First-principles data

SevenNet-0 (machine-learned potential) gives the (10-10) surface of PtPb [P63/mmc] (11.2 Å film) a surface energy of 0.47 J/m2.
PBEsol gives the (010) facet of HgPb2Sn [Cm] (t_film = 5.1 Å) a surface energy of 0.38 J/m2.
SevenNet-l3i5 (machine-learned potential) gives the (100) facet of CN2Ti3 [C2/m] (t_film = 13.5 Å) a surface energy of 2.79 J/m2.
PET-OMat-S (machine-learned potential) predicts that the (11-20) facet of N4NbSc2Ta [P-6m2] (t_film = 6.2 Å) has a surface energy of 2.52 J/m2.
PBE predicts that the (010) surface of Li3Zn2SbO6 [C2/m] (4.6 Å film) has a surface energy of 0.92 J/m2.
As measured, TiO2 (rutile, P42/mnm) has a mean surface energy of 2.2 J/m² (calorimetry). PBE gives the (110) facet of rutile titanium(IV) oxide [P42/mnm] (t_film = 9.7 Å) (remark: doubtful: it includes the strain energy of another functional's geometry) a surface energy of 0.69 J/m2.
LDA predicts that the (010) surface of SnGeN2 [Ima2] (7.8 Å film) (remark: doubtful: it includes the strain energy of another functional's geometry) has a surface energy of 1.21 J/m2.
PBE predicts that the (11-20) facet of BiAs (bismuth arsenide) [R3m] (t_film = 16.7 Å) (remark: doubtful: it includes the strain energy of another functional's geometry) has a surface energy of 0.40 J/m2.